First-principles data

hexagonal BiSc3Te2(10-11) surface in No. 194 was studied in r²SCAN, where its specific surface energy equals 0.82 J/m².

tetragonal NdCo2Ge2 in No. 139 was studied in GGA-PBEsol, where its compression modulus equals 135 GPa.